Crystal & Symmetry & System & Theory & Remark & Result \\
\hline
In$_{2}$GaSb$_{2}$Bi & No. 44 & - & PBEsol & - & lowest zone-center optical phonon frequency (negative if imaginary) 26.68 cm^-1 \\
Ti$_{3}$Mo$_{3}$C$_{2}$P$_{4}$ & No. 164 & - & vdW-DF-C09 & doubtful: it includes the strain energy of another functional's geometry & formation energy from the elements -0.69 eV/atom \\
Zr2Ni8AgGa & R3m & -3% biaxial strain in the (0001) plane & PBEsol & - & calculated VBM–CBM gap 0.00 eV \\
HfSnGe$_{2}$O$_{8}$ & No. 82 & -1.6% axial strain in the [001] direction & PBEsol & - & average transverse strain 0.380 % \\
MoCr$_{3}$O$_{8}$ & No. 10 & uniaxial ε_[001] = -2.4%, ε$_{⊥}$ = 0 & PBEsol & - & magnetization M 0.59 μB/atom \\
WMoS$_{2}$Se$_{2}$ & No. 187 & ε$_{biax}$ = +3% in the (0001) plane & GFN1-xTB (tight binding) & doubtful: it relaxed to a cell whose proportions differ from the given one's by over 8% & cell volume per atom 19.1 Å³/atom \\
TaW & No. 65 & - & PBE & - & lowest zone-center optical phonon frequency (negative if imaginary) 135.9 cm^-1 \\
rock-salt PbTe & No. 225 & ε$_{biax}$ = -1% in the (110) plane & GFN1-xTB (tight binding) & - & total energy per atom referenced to zero strain 3.588 meV per atom; mean in-plane stress (negative in compression) -1.909 GPa \\
HfNbTi$_{2}$O$_{8}$ & No. 8 & - & PBEsol & - & cell length a 12.61 Å; lattice parameter b 3.868 Å; c-axis lattice parameter 6.669 Å; mass per unit volume 5.290 g/cm³; average nearest-neighbor distance ⟨d$_{NN}$⟩ 1.902 Å; cell angle beta (conventional cell) 107.2 degrees \\
WCrB8 & C2/m & - & WC & - & density of electronic states g(E) within roughly 0.2 eV on either side of the Fermi level 0.116 states/eV per atom \\
Al4ZrC4 & P-3m1 & at 4 GPa & PBE & - & cell volume per atom 11.7 Å³/atom \\
Sn$_{2}$S$_{3}$Te & No. 156 & - & PBE+D3(BJ) & - & cell length a 3.742 Å; c-axis lattice parameter 12.08 Å; mass per unit volume 5.228 g/cm³; average nearest-neighbor distance ⟨d$_{NN}$⟩ 2.656 Å \\
La3TiAl2O9 & P4/mmm & - & PBE & - & magnetization M 0.05 μB/atom \\
K$_{3}$TeF & No. 221 & ε$_{biax}$ = -1.2% in the (001) plane & HSE06@PBE & - & calculated smallest valence-to-conduction band gap at the same k-point 3.440 eV \\
In$_{2}$CeAs$_{2}$ & No. 164 & - & PBEsol & - & spin polarization near the Fermi level 73.86 %; largest on-site spin moment 0.902 Bohr magnetons \\
LiAlTe$_{2}$ & No. 160 & - & PBEsol & - & mass per unit volume 4.131 g/cm³; average nearest-neighbor distance ⟨d$_{NN}$⟩ 2.582 Å; cell length a 4.327 Å; c-axis lattice parameter 21.50 Å; average nearest-neighbor distance at the 4-coordinate Te site 2.670 Å \\
TiWS$_{3}$Se & No. 156 & - & PBE & - & density of electronic states g(E) within roughly 0.2 eV on either side of the Fermi level 0.235 states/eV per atom \\
BaFe$_{2}$SnO$_{6}$ & No. 146 & - & SevenNet-0 (machine-learned potential) & without LO-TO splitting & top zone-centre optical mode 631 cm^-1 \\
HfSi$_{7}$C$_{8}$ & No. 6 & - & TPSS & - & calculated VBM–CBM gap 1.58 eV \\
PtNiSn$_{2}$ & No. 164 & - & PET-OMat-S (machine-learned potential) & - & formation energy from the elements -0.44 eV/atom \\
MoReSe4 & - & sheet, on the lattice of MoReS4 & PBE & - & work function Φ 4.22 eV \\
bcc Sb & - & - & LDA & - & density of electronic states g(E) within roughly 0.4 eV on either side of the Fermi level 0.607 states/eV per atom \\
K$_{2}$AgAlCl$_{6}$ & No. 225 & - & LDA & - & shear modulus (VRH average) 13.28 GPa; Hill Young's modulus E$_{H}$ 36.15 GPa; stiffness matrix element C11 72.45 GPa; stiffness matrix element C12 28.57 GPa; stiffness matrix element C44 9.38 GPa \\
Sn$_{3}$S$_{2}$Se$_{4}$ & No. 12 & ε$_{biax}$ = +1.5% in the (100) plane, all other strains zero & PBE0@PBE & - & calculated smallest valence-to-conduction band gap at the same k-point 1.950 eV \\